formula  space group  method  remark  highest Γ-point phonon frequency [cm^-1]
intermetallic TiNiCuAl  F-43m  PET-OMat-S (machine-learned potential)  without LO-TO splitting  302
Nb2WCN2  P-6m2  PBEsol  without LO-TO splitting  692
Ti3MoSi4  Cmc21  PBEsol  without LO-TO splitting  473
AgCuSb  I4/mmm  MACE-MPA-0 (machine-learned potential)  without LO-TO splitting  143